{"formula": "hydroxyl-covered α-Al₂O₃(11̄02) bearing 4.1 bridging and 4.1 terminal OH per nm²", "case": "S atom (bonded to H and C, and to Al of the surface; accepting an H bond from O, donating an H bond to O) of intact adsorbed EtSH, adsorbate coverage of 0.82 per nm²", "xc": "r²SCAN on r²SCAN+rVV10 geometries", "remark": "at best metastable, as a reacted form is lower", "Bader charge of S (ground state) [e]": -0.48, "Bader charge of S (with the core hole, counting its charge) [e]": -0.29, "adsorbate's gain of Bader electrons with the core hole (which overstates the charge transfer)": 0.23}
{"formula": "2H-MoS₂", "case": "selenium-for-sulfur substitution next to a selenium-for-sulfur substitution, 2H polytype, at the measured lattice, charge 0, atom: S with 3 Mo at 2.40 Å, 5.5 Å from the defect", "xc": "r2SCAN", "Bader charge of S (ground state) [e]": -0.62, "change in the Bader charge of S (from the perfect crystal) [e]": 0.00}